DFT results

an O dangling bond (backed by one Hf) with added H near the interface of amorphous HfO2 on monolayer WSe2 (a-HfO$_2$ side of interface 1, d = 1.3 Å) was studied in HISS (remark: one site in one model; shallow levels aren't counted; a lower structure may be missing), where its q (stable for all E$_F$ in the 1L-WSe$_2$ gap) equals 0.00 e.